{"formula": "monoclinic Tl3GdI6", "sg": "C2", "xc": "r²SCAN", "remark": "the magnetic order is undecided", "net moment [μB/atom]": 0.70}
{"formula": "cubic AuZnAl", "sg": "F-43m", "xc": "r²SCAN", "net moment [μB/atom]": 0.00}
{"formula": "Ni8As2P", "sg": "C2/m", "xc": "r²SCAN", "net moment [μB/atom]": 0.00}
{"formula": "CuGeAsSe", "sg": "Pca21", "xc": "r²SCAN", "net moment [μB/atom]": 0.00}
{"formula": "trigonal FeI2", "sg": "P-3m1", "xc": "r²SCAN+rVV10", "remark": "the magnetic order is undecided", "net moment [μB/atom]": 0.00}
{"formula": "Nb4CrSi3", "sg": "I4/mcm", "xc": "r²SCAN", "net moment [μB/atom]": 0.00}
{"formula": "monoclinic Ag2CdSiTe2S2", "sg": "C2", "xc": "r²SCAN", "net moment [μB/atom]": 0.00}
{"formula": "orthorhombic KNaTe", "sg": "Pnma", "xc": "r²SCAN+rVV10", "net moment [μB/atom]": 0.00}
{"formula": "V2Mo2O11", "sg": "P21/m", "xc": "r²SCAN+U", "net moment [μB/atom]": 0.00}
{"formula": "Nb4Sn3", "sg": "I4/mmm", "xc": "r²SCAN", "net moment [μB/atom]": 0.00}
{"formula": "triclinic Gd8Lu7IrO24", "sg": "P-1", "xc": "r²SCAN", "remark": "the magnetic order is undecided", "net moment [μB/atom]": 0.00}
{"formula": "B27 HfB", "xc": "r²SCAN+rVV10", "net moment [μB/atom]": 0.00}
{"formula": "Ga3O3(PO4)", "sg": "R3m", "xc": "r²SCAN+rVV10", "net moment [μB/atom]": 0.00}
{"formula": "MgHgSn2As4", "sg": "I-4", "xc": "r²SCAN+rVV10", "net moment [μB/atom]": 0.00}
{"formula": "orthorhombic Hf3Re", "sg": "Immm", "xc": "r²SCAN", "net moment [μB/atom]": 0.00}
{"formula": "tetragonal NdBi2O4I", "sg": "P4/mmm", "xc": "r²SCAN", "remark": "4f moments left out", "net moment [μB/atom]": 0.00}
{"formula": "tetragonal LiY(CO3)2", "sg": "I-42d", "xc": "r²SCAN", "net moment [μB/atom]": 0.00}
{"formula": "cubic KCePd6Se8", "sg": "Pm-3", "xc": "r²SCAN", "net moment [μB/atom]": 0.00}
{"formula": "cubic Zr3Cd3O", "sg": "Fd-3m", "xc": "r²SCAN", "net moment [μB/atom]": 0.00}
{"formula": "alpha-LaB3O6", "xc": "HSE", "net moment [μB/atom]": 0.00}
{"formula": "tetragonal Li8Mg48Sc7GaO64", "sg": "I4/mmm", "xc": "r²SCAN", "net moment [μB/atom]": 0.00}
{"formula": "Y2Ge2O7", "sg": "P21/m", "xc": "r²SCAN", "net moment [μB/atom]": 0.00}
{"formula": "LaPdTl", "sg": "P-62m", "xc": "r²SCAN", "net moment [μB/atom]": 0.00}
{"formula": "orthorhombic Sr2SnSe4", "sg": "Ama2", "xc": "r²SCAN", "net moment [μB/atom]": 0.00}
{"formula": "rhombohedral Sb2Te3", "sg": "R-3m", "xc": "optB86b-vdW", "net moment [μB/atom]": 0.00}
{"formula": "SrCu3Sn4O12", "sg": "Im-3", "xc": "HSE", "remark": "the magnetic order is undecided", "net moment [μB/atom]": 0.15}
{"formula": "monoclinic Zn12W11TeO48", "sg": "C2", "xc": "r²SCANh", "net moment [μB/atom]": 0.00}
{"formula": "monoclinic Hg16Be16OTe31", "sg": "C2", "xc": "HSEsol", "net moment [μB/atom]": 0.00}
{"formula": "orthorhombic NbV3O8", "sg": "Amm2", "xc": "r²SCAN+U", "net moment [μB/atom]": 0.33}
{"formula": "HgBiAs", "sg": "C2/m", "xc": "r²SCAN+rVV10", "net moment [μB/atom]": 0.00}
{"formula": "tetragonal LiY2Si2", "sg": "P4/mbm", "xc": "r²SCAN", "net moment [μB/atom]": 0.15}
{"formula": "orthorhombic Ca3Ir2In2", "sg": "Pbcm", "xc": "r²SCAN", "net moment [μB/atom]": 0.00}